{"compound": "antiferrodistortive strontium titanium trioxide", "system": "substitutional Ru on the Ti site, charge +2, spin 1, about C1 symmetry, nucleus: Sr with 12 O at 2.65 to 2.86 Å, 3.4 Å from the atom with the most spin", "method": "PBEsol on HSE06 geometries", "remark": "some of the distortion may be the host's own; the isotropic part lacks core polarization", "isotropic hyperfine interaction constant A_iso for ⁸⁷Sr [MHz]": -1.15, "b(⁸⁷Sr) (hyperfine convention A∥ = a + 2b) [MHz]": -0.23}
{"compound": "monoclinic hafnium(IV) oxide", "space_group": "P2₁/c", "system": "substitutional W on the Hf site complexed with substitutional Sr on the Hf site, charge -2, spin 1, about C1 symmetry, nucleus: Sr with 7 O at 2.27 to 2.47 Å, part of the defect, 3.34 Å from the atom with the most spin", "method": "DD-PBE0 on HSE06 geometries", "remark": "the isotropic part lacks core polarization", "isotropic hyperfine interaction constant A_iso for ⁸⁷Sr [MHz]": -0.91, "b(⁸⁷Sr) (hyperfine convention A∥ = a + 2b) [MHz]": -0.14}
{"compound": "monoclinic zirconium(IV) oxide", "space_group": "P2₁/c", "system": "substitutional Sr on the Zr site complexed with substitutional F on the O site, charge 0, spin 1/2, on the O site with 3 Zr at a mean 2.09 Å, about C1 symmetry, nucleus: Sr with 1 F at 2.30 Å and 6 O at 2.32 to 2.48 Å, part of the defect, 2.38 Å from the atom with the most spin", "method": "HSE06", "remark": "this charge is never the stable one; the isotropic part lacks core polarization", "isotropic hyperfine interaction constant A_iso for ⁸⁷Sr [MHz]": -17.1, "b(⁸⁷Sr) (hyperfine convention A∥ = a + 2b) [MHz]": -5.29}